According to MACE-MPA-0 (machine-learned potential), ordered KBr0.75Cl0.25 [Im-3m] has a shear modulus (VRH average) of 6.23 GPa, a VRH-averaged elastic modulus E of 16.13 GPa, an elastic stiffness coefficient c11 of 38.27 GPa, an elastic stiffness coefficient c12 of 0.55 GPa, an elastic stiffness coefficient c44 of 2.29 GPa and a ν_VRH of 0.295. According to GGA-PBE, alpha-calcium difluoride (biaxially strained by -0.5% in the (001) plane) has a density of 3.116 g/cm^3, an average distance from each atom to its closest neighbor of 2.382 Å, a d_min(Ca–first shell) of 2.382 Å, a first-shell Ca bond distance (max.) of 2.382 Å and an out-of-plane strain normal to (001) of 0.263 %. Measurements on unstrained CaF2 (CaF2 type, Fm-3m) find a density of 3.18 g/cm³. According to GGA-PBE, ZrHfSiGe [Pmmm] (same cell size and shape as ZrTiSiGe) has a mean density of states in a window of roughly ±0.2 eV centred on E_F of 0.415 states/eV per atom and a mean Fermi speed of 4.235 10⁵ m/s. According to PBE+D3(BJ), Sn2S2SeTe [P3m1] (uniaxial [0001] strain of -1%) has a lattice constant a of 3.802 Å, a c-axis lattice parameter of 23.95 Å, a density of 5.627 g/cm^3, an average distance from each atom to its closest neighbor of 2.699 Å, a d_min(Sn–first shell) of 2.619 Å and a first-shell Sn bond distance (max.) of 2.932 Å.